Calculated properties

Compound & Case & Method & Remark & Potential energy (relative to the slab at rest and the projectile far away) [eV] \\
\hline
Si(100)-(2×1) surface with all dimers doubly occupied by F (one per dimer atom) & one impact of a neutral 25 eV Xe atom, impinging normally, impact parameters 1.31 Å (Si, 2.5 Å below the top) and 0.63 Å (Si, 3.9 Å below the top), slab 0 K, at the peak-force instant for the projectile & PBEsol on r2SCAN geometries & not checked against measurements; one trajectory, not a mean & 9.07 \\